Computed values

With vdW-DF-cx, we obtain for a 2D sheet of monoclinic SiSSe [P21/c] (2-layer) a computed smallest direct gap of 3.029 eV.

With SevenNet-0 (machine-learned potential), we obtain for the (010) facet of monoclinic Ta3NbV [C2/m] (slab thickness = 4.5 Å) a surface energy of 2.28 J/m².